At the rev-vdW-DF2 level, the elementary step Ir(acac)* + H* → Ir* + Hacac* on the Ir(100) surface (Hacac: acetylacetone (enol), acac: acetylacetonate) (remark: this method missed its lab check; the saddle is only one stage's, and another may be higher; DFT didn't follow the whole path) shows a ΔE‡ from the separately adsorbed reactants of 1.49 eV.